First-principles data

[ωB97X-D3(BJ)] gas-phase insertion MoCp2Cl2 + SiH2 → Mo(SiH2Cl)Cp2Cl: Hirshfeld charge on Mo in the product = 0.38 e, Hirshfeld charge on Si in the product = 0.13 e
[ωB97X-D3(BJ)] formation of MoO(HCOO)(OH)Br2 from MoO2Br2 and HCOOH via gas-phase addition: Hirshfeld charge on Mo in the product = 0.87 e